Within r2SCAN+rVV10, V2WS6 (C2/m) is found to have a shortest V–S bond length of 2.31 Å and a shortest W–S bond length of 2.41 Å.
Within r²SCAN, orthorhombic KSi2BO6 (P212121) is found to have a shortest B–O bond length of 1.47 Å, a shortest Si–O bond length of 1.59 Å and a shortest K–O bond length of 2.68 Å.
orthorhombic Au3Al2 (Pnma) was studied in r²SCAN, where its shortest Au–Al bond length equals 2.56 Å.
Na2LaPuSe4 (P2/m) was studied in r2SCAN+rVV10, where its shortest Pu–Se bond length equals 2.93 Å, its shortest La–Se bond length equals 3.00 Å and its shortest Na–Se bond length equals 3.02 Å.
Within r2SCAN+rVV10, monoclinic Tl6TeI2Cl2 (C2/m) is found to have a shortest Tl–Cl bond length of 3.04 Å, a shortest Tl–Te bond length of 3.15 Å and a shortest Tl–I bond length of 3.29 Å.
Within r2SCAN+rVV10, monoclinic Cs2SnP2Se6 (P21/c) is found to have a shortest P–Se bond length of 2.15 Å, a shortest Sn–Se bond length of 2.76 Å and a shortest Cs–Se bond length of 3.61 Å.
Within r²SCAN, thortveitite-type magnesium diarsenate is found to have a shortest As–O bond length of 1.67 Å and a shortest Mg–O bond length of 2.05 Å.
rhombohedral Rh4CuAl3 (R-3m) was studied in r²SCAN, where its shortest Rh–Al bond length equals 2.53 Å and its shortest Rh–Cu bond length equals 2.58 Å.
hexagonal HfNi6Ge4 (P-6m2) was studied in r²SCAN, where its shortest Ni–Ge bond length equals 2.28 Å and its shortest Hf–Ge bond length equals 2.85 Å.
Within r2SCAN+rVV10, orthorhombic TeOF2 (Pca21) is found to have a shortest Te–F bond length of 1.87 Å and a shortest Te–O bond length of 1.87 Å.
Within r2SCAN+rVV10, C11H10Cl2N2O4 (P-1) is found to have a shortest H–O bond length of 1.00 Å, a shortest H–N bond length of 1.02 Å, a shortest C–H bond length of 1.08 Å, a shortest C–O bond length of 1.23 Å, a shortest C–N bond length of 1.30 Å and a nearest-neighbour spacing d(C–C) of 1.38 Å.
Within r²SCAN, orthorhombic Na2HBO2 (Cmcm) is found to have a shortest H–B bond length of 1.25 Å, a shortest B–O bond length of 1.35 Å and a shortest Na–H bond length of 2.19 Å.
Within r2SCAN+rVV10, monoclinic Pb2InNpBr8 (P2/m) is found to have a shortest Np–Br bond length of 2.89 Å, a shortest Pb–Br bond length of 2.94 Å and a shortest In–Br bond length of 3.17 Å.
CrHf2S4 (C2/m) was studied in r²SCAN, where its shortest Cr–S bond length equals 2.48 Å and its shortest Hf–S bond length equals 2.53 Å.
tetragonal YFeGe (I4/mmm) was studied in r²SCAN, where its shortest Fe–Ge bond length equals 2.56 Å and its shortest Y–Ge bond length equals 2.91 Å.
BaPd2Al9 (P6/mmm) was studied in r²SCAN, where its shortest Pd–Al bond length equals 2.35 Å and its shortest Ba–Al bond length equals 3.59 Å.
Within r²SCAN, rhombohedral HgCd4F10 (R-3m) is found to have a shortest Cd–F bond length of 2.32 Å and a shortest Hg–F bond length of 2.37 Å.
monoclinic Nb5V2Mo5 (C2/m) was studied in r²SCAN, where its shortest V–Mo bond length equals 2.69 Å, its shortest Nb–V bond length equals 2.72 Å and its shortest Nb–Mo bond length equals 2.74 Å.
Within r²SCAN, Ni4FeS4 (I-42m) is found to have a shortest Ni–S bond length of 2.20 Å and a shortest Fe–S bond length of 2.23 Å.
Within r²SCAN, orthorhombic Ba5Sr3Ni2 (Ibam) is found to have a shortest Ba–Ni bond length of 2.94 Å, a shortest Sr–Ni bond length of 2.98 Å and a nearest-neighbour spacing d(Ba–Ba) of 4.24 Å.
Li2CrO2 (Immm) was studied in r2SCAN+U, where its shortest Li–O bond length equals 1.93 Å and its shortest Cr–O bond length equals 2.01 Å.
Within r²SCAN, tetragonal SrMg4Au5 (P4/mmm) is found to have a shortest Mg–Au bond length of 2.81 Å and a shortest Sr–Au bond length of 3.27 Å.
CaAuBi2 (I4/mmm) was studied in r2SCAN+rVV10, where its shortest Au–Bi bond length equals 2.97 Å, its shortest Ca–Au bond length equals 3.22 Å and its nearest-neighbour spacing d(Bi–Bi) equals 3.29 Å.
tetragonal TmCoGa5 (P4/mmm) was studied in r²SCAN, where its shortest Co–Ga bond length equals 2.44 Å, its nearest-neighbour spacing d(Ga–Ga) equals 2.55 Å and its shortest Tm–Ga bond length equals 2.94 Å.